Computed values

[r2SCAN] Hf2TiN4 (space group P2/c): ρ = 8.78 g/cm^3, E_coh per atom = 6.98 eV per atom
[r2SCAN] Pd5C3Bi (space group C2): ρ = 10.01 g/cm^3, formation energy ΔE_cp relative to the most competing phases = 29 meV atom⁻¹, E_coh per atom = 5.17 eV per atom, DOS(E_F) = 0.40 per eV per atom
[r2SCAN+rVV10] MgHBO2 (space group C2): ρ = 1.52 g/cm^3, formation energy ΔE_cp relative to the most competing phases = 118 meV atom⁻¹, E_coh per atom = 5.29 eV per atom
[r2SCAN+rVV10] Hf6AlP2 (space group I4/mmm): ρ = 10.65 g/cm^3, formation energy ΔE_cp relative to the most competing phases = 226 meV atom⁻¹, E_coh per atom = 6.31 eV per atom, DOS(E_F) = 0.43 per eV per atom
[r2SCAN+rVV10] Cu3Ga3Al2P2Se6 (space group I-43m): ρ = 4.87 g/cm^3, formation energy ΔE_cp relative to the most competing phases = 13 meV atom⁻¹, E_coh per atom = 3.89 eV per atom
[r2SCAN] V3Mn2Fe (space group P-3m1): ρ = 6.63 g/cm^3, E_coh per atom = 4.37 eV per atom, DOS(E_F) = 0.509 per eV per atom
[r2SCAN+U] MgVO2 (space group P4/mmm): ρ = 4.56 g/cm^3, formation energy ΔE_cp relative to the most competing phases = 19 meV atom⁻¹
[r2SCAN] WFeSi (space group Pnma): ρ = 11.53 g/cm^3, formation energy ΔE_cp relative to the most competing phases = 94 meV atom⁻¹, E_coh per atom = 5.93 eV per atom, DOS(E_F) = 0.68 per eV per atom
[r2SCAN+rVV10] CuIn3Sb2Te2 (space group P-4m2): ρ = 5.84 g/cm^3, formation energy ΔE_cp relative to the most competing phases = 13 meV atom⁻¹, E_coh per atom = 3.09 eV per atom
[r2SCAN+rVV10] Ti5As2 (space group P2_1/m): ρ = 5.75 g/cm^3, formation energy ΔE_cp relative to the most competing phases = 1 meV atom⁻¹, E_coh per atom = 5.23 eV per atom, DOS(E_F) = 0.74 per eV per atom
[r2SCAN+rVV10] CaY2S4 (space group Cmmm): ρ = 3.40 g/cm^3, formation energy ΔE_cp relative to the most competing phases = 139 meV atom⁻¹, E_coh per atom = 5.62 eV per atom [experiment: CaY2S4 (Yb3S4 type, Pnma): density = 3.48 g/cm³ (low-temperature modification, X-ray)]
[r2SCAN+rVV10] Ca2SnS4 (space group C2/m): ρ = 3.24 g/cm^3, formation energy ΔE_cp relative to the most competing phases = 276 meV atom⁻¹, E_coh per atom = 4.25 eV per atom [experiment: Ca2SnS4 (orthorhombic, Pnma): density = 2.9256 g/cm³ (calculated from X-ray cell)]